Formula; System; Functional; Remark; Result
short-circuited ZrN(111)/Pca2_1-HfO2(001)/ZrN(111) heterostructure with each electrode terminated by its Zr plane; 8 cation planes thick, rock-salt ZrN strained to fit the film, abrupt single-domain model, polarization counted from cubic fluorite, at the interface that the polarization points away from; r²SCAN+rVV10; "not checked against measurements; the electrode is strained by up to 6.9%"; "areal density of contacts from the film's O to the electrode's Zr 22.9 per nm²; shortest length of contacts from the film's O to the electrode's Zr 2.20 Å; mean length of contacts from the film's O to the electrode's Zr 2.30 Å; areal density of contacts from the film's Hf to the electrode's Zr 26.7 per nm²; shortest length of contacts from the film's Hf to the electrode's Zr 3.12 Å; mean length of contacts from the film's Hf to the electrode's Zr 3.59 Å"
isolated neutral Mg–Zr diatomic system; lowest state found, referenced to the free atoms; scalar-relativistic r²SCAN; not checked against measurements; "interaction energy (0.2 Å apart) 9050.7 eV; interaction energy (0.25 Å apart) 5609.7 eV; interaction energy (0.3 Å apart) 3653.7 eV; interaction energy (0.35 Å apart) 2500.6 eV; interaction energy (0.4 Å apart) 1789.0 eV; interaction energy (0.45 Å apart) 1321.9 eV"
step in which adsorbed TiI4 and adsorbed AlCl3 react to give adsorbed AlCl3I and adsorbed TiI3 on Al-terminated Al3Ti(110); -; harmonic transition-state theory on r²SCAN+rVV10//rev-vdW-DF2; "the same calculation in rev-vdW-DF2 missed its lab check on barriers; may include the slab's own magnetism; the program warned about an electronic state; only an estimate, as no saddle converged"; "log10 of the forward rate constant in s⁻¹ (200 °C, per site at unit coverages) -4.3; log10 of the forward rate constant in s⁻¹ (300 °C, per site at unit coverages) -1.3; log10 of the forward rate constant in s⁻¹ (400 °C, per site at unit coverages) 0.9; log10 of the backward rate constant in s⁻¹ (300 °C, per site at unit coverages) 5.6"
gaseous CuCl(CNMe); name: chloro(methyl isocyanide)copper; ωB97M-V//ωB97X-D3(BJ); -; "C 2p share of the extra electron's orbital in the relaxed anion 66 %; N 2p share of the extra electron's orbital in the relaxed anion 11 %; Cu 3d share of the extra electron's orbital in the relaxed anion 5 %; share of the extra electron's orbital in the relaxed anion that lies outside the free atoms' occupied shells 7 %; root-mean-square radius of the extra electron's orbital in the relaxed anion 2.0 Å"
(001) silicon with a nitrided SiO2 dielectric; "Si atom (bonded to 2 O at 1.62 to 1.64 Å and 2 N at 1.72 to 1.74 Å; 1.2 Å into the amorphous SiO2 from the interface) in a stack"; DFT-HSE06; one small model of the interface; intrinsic-atomic-orbital (IAO) charge of Si (ground state) 1.66 e
amorphous In-Zn oxide (In:Zn = 1:1); O atom (bonded to 3 In and 1 Zn at 1.99 to 2.52 Å), defect-free, quenched sample 2; DFT-r2SCAN; "such values missed their lab check; a learned potential made the glass"; "quadrupole coupling C_Q of ¹⁷O -2.80 MHz; field-gradient asymmetry η 0.52"
clean β-Si3N4(10-10) surface; "surface N atom (bonded to 4 Si; 1.9 Å below the surface's top heavy atom; one of 3 alike)"; PBEsol ΔSCF on r²SCAN+rVV10 geometries; its lab check passed, but had no case like this; core-level N 1s binding energy (from the vacuum level, calibrated to one measured line) 404.24 eV
Ru(0001) with 6.0×10¹⁴ cm⁻² Cl adsorbed on the terrace; etch step *RuO + *Cl → RuOCl(g) (the Ru is an adatom, and takes Cl from the terrace), lateral cell area of 1.01 nm²; r²SCAN+rVV10; "not checked against measurements; a structure isn't fully relaxed"; reaction energy (to the adsorbed product in its lowest form found) -0.94 eV